With DFT-PBEsol, we obtain for tetragonal Al4GaSb5 [#119] a hole mass (harmonic mean over directions) of 0.163 m_e, a shear modulus (Hill average) of 29.48 GPa, a Young's modulus (Hill average) of 74.70 GPa, an elastic constant C11 of 98.45 GPa and an elastic constant C12 of 22.41 GPa.
With r2SCAN+D3(BJ), we obtain for monoclinic AlGa3AsSb3 [#8] a hole mass (harmonic mean over directions) of 0.104 m_e.